Calculated properties

Pb4SnSe5 (space group Immm) was studied in AM05 (remark: doubtful: it includes the strain energy of another functional's geometry), where its E_f equals -0.58 eV per atom.
Within r2SCAN+D3(BJ)-ATM, the V_Cd⁰ defect in ordered Cs0.5Rb0.5Cd0.5Hg0.5Sb (space group P3m1) (24 atoms per supercell, pure elements as reference) (remark: doubtful: it includes the strain energy of another functional's geometry) is found to have a ΔEf of 1.73 eV.
Within DFT-PBEsol, Fe4CoNi11 (space group P4/mmm) is found to have an E_f of -0.08 eV per atom.
lutetium monogermanide (LuGe) (space group P21/m) was studied in DFT-PBEsol, where its atomic volume equals 20.4 A^3/atom.
Within HISS, the (100) surface plane of Cu3SbTe4 (space group I-42m) (6.0 Å slab) is found to have a computed band gap of 0.00 eV.
Within DFT-PBEsol, the (11-20) surface plane of HoTlSe2 (space group R-3m) (4.1 Å slab) is found to have an E_vac − E_VBM of 5.26 eV.
Within DFT-r2SCAN, the Si_Ni defect in B2 nickel monoaluminide (space group Pm-3m) (1 out of 16) is found to have a ΔE_sub of 2.22 eV.
The (10-10) surface of Hf3Rh2NiGa3 (space group P-62m) (6.1 Å film) was studied in DFT-PBEsol, where its γ_surf equals 2.29 J/m^2.
Within DFT-PBEsol, Al5AsTe3Se (space group Imm2) is found to have an atomic volume of 22.0 A^3/atom.
Within DFT-r2SCAN, Sc2AsS (space group R-3m) is found to have an E_f of -1.90 eV per atom.
Sr4PdAu7Sn2Ge6 (space group I-42m) was studied in DFT-HSE06 (remark: doubtful: it includes the strain energy of another functional's geometry), where its formation energy referenced to the P-4m2 phases of Sr2Pd4SnGe3 and Sr2Au4SnGe3 equals 1.055 meV/atom.
The (10-10) surface plane of Pt3Te2 (space group R32) (7.8 Å slab) was studied in SCAN+rVV10, where its density of states N(E) averaged over approximately EF ± 0.2 eV equals 0.387 states/eV per atom.
Within PBEsol+SOC, neodymium oxysulphide (Nd2O2S) (space group P-3m1) is found to have a total magnetic moment per atom of 1.18 μ_B/atom.
Within DFT-r2SCAN, a thin (10-10)-oriented layer of Pd4Cu3Ga2 (around 7 Å in thickness, indices relative to the ordered structure's axes, outermost Cu exchanged for Mn) is found to have a total magnetic moment per atom of 0.52 μ_B/atom.
The (001) surface plane of CaZnSn (space group Pnma) (11.9 Å slab) was studied in DFT-PBEsol, where its work function Φ equals 2.76 eV.
The Sn_In defect (11-fold site) in Cu2In3 (space group P-3m1) (1 out of 18) was studied in DFT (LDA), where its density of states N(E) averaged over approximately EF ± 0.4 eV equals 0.337 states/eV per atom.